Computed values

[HSE06 + transition-state theory with r2SCAN prefactors] an O vacancy in amorphous In-Ga-Zn oxide (In:Ga:Zn = 3:1:1), 168-atom sample no. 1 (remark: a learned potential made the glass; not checked against measurements): log10 of the defect's diffusivity in cm²/s (charge +2, at 100 °C) = -20.4, log10 of the defect's diffusivity in cm²/s (charge +2, at 200 °C) = -16.1, log10 of the defect's diffusivity in cm²/s (charge +2, at 300 °C) = -13.3, log10 of the defect's diffusivity in cm²/s (charge +2, at 400 °C) = -11.4
[harmonic transition-state theory on rev-vdW-DF2] the reaction SiClCH3* → CH3* + SiCl* on Cu(111) (remark: this method missed its lab check on barriers): log10 of the forward rate constant in s⁻¹ (200 °C) = -0.6, log10 of the forward rate constant in s⁻¹ (300 °C) = 1.7, log10 of the forward rate constant in s⁻¹ (400 °C) = 3.3, log10 of the backward rate constant in s⁻¹ (300 °C, per site at unit coverages) = 9.0
[ωB97M-V//ωB97X-D3(BJ)] gaseous VH2, name: vanadium dihydride: change in the anion's energy on relaxing from the neutral's geometry = -0.07 eV
[RPBE//rev-vdW-DF2] reaction Al(CH3)2Cl* + ScBr3* → Al(CH3)2BrCl* + ScBr2* on the Al/Sc-terminated Al3Sc(111) surface (remark: this method puts whole depositions too far uphill): reaction energy (each species adsorbed separately) = 0.96 eV